## CCHCHCHCC/Mo(111)
rev-vdW-DF2 results
shortest C-Mo distance (adsorbate C, surface Mo): 2.08 angstrom
longest C–C bond in the adsorbed species: 1.45 angstrom
max. C-H bond length (adsorbate): 1.10 angstrom